Calculated properties

r²SCAN ΔSCF on r²SCAN+rVV10 geometries run on pristine ruthenium (0001) substrate, Cl atom (in AlCl2; bonded to Al, and to Ru of the surface) of reacted AlCl3 (split into AlCl2 (on Ru) and Cl (on Ru)), coverage 0.99 per nm² (remark: its lab check passed, but had no case like this; other products may be lower) finished: Cl 2p3/2 core-level binding energy relative to EF (calibrated against one experimental peak) = 198.53 eV
PBEsol ΔSCF on r²SCAN+rVV10 geometries run on α-cristobalite SiO2(101) with 4.9 single silanols per nm², Cl atom (in Cl2H2NSi; bonded to Si; one of 2 alike) of the adsorbed product of the step O-SiCl3* + NH3 → O-SiCl2(NH2)* + HCl (earlier: SiCl4 binds at O-H and loses Cl as HCl), coverage 0.61 per nm² (remark: its lab check passed, but had no case like this; the product may have lower forms) finished: chlorine 2p3/2 ionisation energy referred to the adsorbate-free surface's vacuum level after calibration against a single measured line = 205.80 eV
r²SCAN ΔSCF on r²SCAN+rVV10 geometries run on amorphous Al₂O₃ with 7.2 F atoms/nm², Cl atom (bonded to H, and to Al of the surface; donating an H bond to F) of intact adsorbed HCl, coverage 0.90 per nm² (remark: its lab check passed, but had no case like this; one small patch, and a learned potential made the glass; the surface is metastable, as it has a lower form; a bond of the surface opens) finished: chlorine 2p3/2 ionisation energy referred to the adsorbate-free surface's vacuum level after calibration against a single measured line = 207.09 eV
r²SCAN ΔSCF on r²SCAN+rVV10 geometries run on bare amorphous InGaZnO4, Cl atom (in BCl2; bonded to B, and to Zn of the surface) of reacted BCl3 (split into BCl2 (on O and Zn) and Cl (on Ga)), coverage 0.86 per nm² (remark: its lab check passed, but had no case like this; one small patch, and a learned potential made the glass; other products may be lower) finished: chlorine 2p3/2 ionisation energy referred to the adsorbate-free surface's vacuum level after calibration against a single measured line = 206.06 eV
r²SCAN ΔSCF on r²SCAN+rVV10 geometries run on pristine molybdenum (110) substrate, Cl atom (bonded to Si) of intact adsorbed SiCl4, coverage 0.89 per nm² (remark: its lab check passed, but had no case like this; at best metastable, as a reacted form is lower; a charge-transfer final state, so the main line may lie higher) finished: Cl 2p3/2 core-level binding energy relative to EF (calibrated against one experimental peak) = 200.86 eV
r²SCAN ΔSCF on r²SCAN+rVV10 geometries run on Si(100)-(2×1), with one NH2 and one H on each dimer, and every NH2 on the same side of the row, Cl atom (bonded to Si of the surface; accepting an H bond from N) of reacted SiH2Cl2 (split into ClH4NSi (with NH2 from the slab, with no bond to the surface) and Cl (on Si)), coverage 0.85 per nm² (remark: its lab check passed, but had no case like this; other products may be lower) finished: chlorine 2p3/2 ionisation energy referred to the adsorbate-free surface's vacuum level after calibration against a single measured line = 203.43 eV
r²SCAN ΔSCF on r²SCAN+rVV10 geometries run on Ir(111), with a quarter layer of O in fcc hollows (2×2), Cl atom (in Cl3Si; bonded to Si; one of 2 alike) of reacted SiCl4 (split into Cl3Si (on Ir and O) and Cl (on Ir)), coverage 0.98 per nm² (remark: its lab check passed, but had no case like this; other products may be lower) finished: Cl 2p3/2 core-level binding energy relative to EF (calibrated against one experimental peak) = 199.35 eV
RPBE ΔSCF on r²SCAN+rVV10 geometries run on pristine copper (111) substrate, Cl atom (bonded to Si, and to Cu of the surface) of intact adsorbed SiMe3Cl, coverage 1.14 per nm² (remark: its lab check passed, but had no case like this; the hole is probably overscreened in this small cell) finished: Cl 2p3/2 core-level binding energy relative to EF (calibrated against one experimental peak) = 199.69 eV